At the GGA-PBEsol level, a (11-20)-oriented surface of Sn<sub>2</sub>GeSeTe<sub>2</sub> (space group P3m1, trigonal) (6.4 Å film) shows an electron affinity of 4.23 eV.